Calculated properties

Calculations on a surface Rh atom (bonded to 9 Rh, and to P of the adsorbate; 0.2 Å above the adsorbate-free surface's top heavy atom) beside intact adsorbed PH3 on bare Rh(111) surface (coverage 1.01 per nm²) with PBEsol ΔSCF on r2SCAN+rVV10 geometries (remark: its lab check passed, but had no case like this; at best metastable, as a reacted form is lower) yield a Rh 3d5/2 core-level binding energy (CLBE, Fermi-level reference, aligned to one measured peak) of 307.23 eV and a XPS chemical shift of Rh 3d5/2 from the substrate component of 0.01 eV.